DFT results

anatase TiO2 (I41/amd), interstitial In, in the lowest form on its migration path / PBEsol (remark: not checked against measurements) / relaxation volume for q = +3, EF at the VBM 25.2 Å^3 / relaxation volume for q = +3, EF at the CBM 21.6 Å^3